Calculated properties

r²SCAN run on Fe6Ga2C (P4/mmm) finished: mean atomic volume = 11.6 Å3/atom
r²SCAN run on ScZr4Se8 (R-3m) finished: mean atomic volume = 24.1 Å3/atom
r²SCAN run on Ti3AlO (Cmcm) finished: mean atomic volume = 13.7 Å3/atom
r²SCAN run on Ti2VO4 (Imma) finished: mean atomic volume = 11.0 Å3/atom
r²SCAN run on monoclinic zirconium niobium carbide (ZrNb₅C₅) (C2/m, No. 12) finished: mean atomic volume = 12.4 Å3/atom
r²SCAN run on cubic zirconium carbide (Zr₃₂C₃₁) (Pm3̄m, No. 221) finished: mean atomic volume = 13.3 Å3/atom
r²SCAN run on LaPd2Al2 (P4/nmm) finished: mean atomic volume = 19.7 Å3/atom
r²SCAN run on tetragonal CuInSiTe₄ (I4̄, No. 82) finished: mean atomic volume = 31.7 Å3/atom